Calculated properties

Ti6Mo2Al3Co (Cmmm) was studied in PET-OMat-S (machine-learned potential), where its polycrystalline transverse sound velocity equals 3.322 km s⁻¹ and its Debye temperature ΘD from the average sound velocity equals 441.7 K.
Silver on the tantalum site in Cr₂Ta (No. 227) (1 in 8) was studied in PBEsol, where its electronic density of states near the Fermi level (within about 0.4 eV) equals 0.896 states/eV per atom.